Simulation summary

compound, space group, theory, remark, energy relative to the composition-weighted average of BeO and BeTe in their P63mc forms [meV per atom]
Be2OTe, Cm, PET-OMAD-S (machine-learned potential), doubtful: the cell and its end members may not have kept one structure, 314.9